optB88-vdW//r²SCAN+rVV10 gives the reaction [C11H19O2]* + RuO4 → [C11H19O2]O2RuO2* at a full inhibitor layer of 2,2,6,6-tetramethyl-3,5-heptanedione (enol) (bound by Hthd + OH* → C11H19O2* + H2O; 1.4 per nm²) on a-SiO2 (4.1 OH/nm²) (lateral cell area: 1.45 nm²) (remark: not checked against measurements; one patch of a glass that a learned potential made; the reference layer relaxed to a lower form; the slab has a lower form) a TS energy relative to separated reactants of 0.03 eV, an E_a from the adsorbed state of 0.57 eV and an E(adsorbed products) − E(separated reactants) of -1.02 eV.